DFT results

Task: estimate the DFT-PBE result for BaAlSiH [No. 156] (+2% biaxial strain parallel to (10-10)).
Answer: E_strained − E_unstrained 4.706 meV/atom and direction-averaged in-plane stress σ_ip (positive for tension) 1.861 GPa

Task: estimate the SevenNet-l3i5 (machine-learned potential) result for YMn₆Sn₆ [No. 191] (+2.4% uniaxial deformation along [0001]).
Answer: E_strained − E_unstrained 5.767 meV/atom and uniaxial tensile stress (negative in compression) 4.128 GPa

Q: What does PBE+D4 give for 2H-AlN (+3.6% biaxial strain parallel to (0001))?
A: The E_strained − E_unstrained is 35.08 meV/atom and the direction-averaged in-plane stress σ_ip (positive for tension) is 14.29 GPa.

Task: estimate the PBE+D3(BJ) result for ordered PtS₀.₅Se₁.₅ [No. 10] (-4.5% uniaxial deformation along [010]).
Answer: E_strained − E_unstrained 16.69 meV/atom and uniaxial tensile stress (negative in compression) -5.953 GPa

Q: What does PET-OMat-S (machine-learned potential) give for ordered Ge₂.₅Si₀.₅N₄ [No. 82] ((001) plane strained biaxially by +1%, remaining dimensions unchanged)?
A: The E_strained − E_unstrained is 3.010 meV/atom and the direction-averaged in-plane stress σ_ip (positive for tension) is 4.162 GPa.

Q: What does DFT-PBEsol give for NbCoPb [No. 216] ((110) plane strained biaxially by +4.5%, remaining dimensions unchanged)?
A: The E_strained − E_unstrained is 68.95 meV/atom and the direction-averaged in-plane stress σ_ip (positive for tension) is 12.57 GPa.

Task: estimate the SevenNet-0+D3(BJ) (machine-learned potential) result for LaY₂LuO₆ [No. 156] (+4.5% uniaxial deformation along [0001]).
Answer: E_strained − E_unstrained 9.089 meV/atom and uniaxial tensile stress (negative in compression) 4.734 GPa

Q: What does DFT-PBE give for SiO₂ [No. 33] (-1.5% uniaxial deformation along [001])?
A: The E_strained − E_unstrained is 0.960 meV/atom and the uniaxial tensile stress (negative in compression) is -0.984 GPa.